According to PET-OMat-S+D3(BJ) (machine-learned potential), monoclinic RbCsSb₂S₄ (space group C2, No. 5) has a ΔHf of -0.82 eV per atom.